1. Ga1 Rh1 Zn2 (space group P21/m, No. 11), (001) plane strained biaxially by +0.5%: DFT-PBEsol volume 14.0 Å³ per atom
2. Al3 Cu1 Rh4 (space group Pmmm, No. 47), 4.5 GPa: PET-OMAD-S (machine-learned potential) volume 12.6 Å³ per atom
3. Co13 Ir3 (space group P4/mmm, No. 123): DFT-PBEsol (remark: doubtful: it relaxed to a cell whose proportions differ from the given one's by over 8%) volume 11.4 Å³ per atom
4. Ba4 Nb1 Ni1 O8 (space group Cmmm, No. 65): SevenNet-0 (machine-learned potential) volume 16.4 Å³ per atom
5. Hf3Zr3PdSb2 (space group P-62m): PET-OMat-S (machine-learned potential) volume 21.7 Å³ per atom
6. Pb3CdSe4 (space group P4/mmm), -2% biaxial strain in the (100) plane: MACE-MPA-0 (machine-learned potential) volume 28.0 Å³ per atom
7. Ag1 Al6 Cu2 Pt1 (space group P3m1, No. 156): DFT-PBEsol volume 15.6 Å³ per atom
8. S4 Se3 Sn4 Te1 (space group P3m1, No. 156): r2SCAN+D3(BJ) volume 25.3 Å³ per atom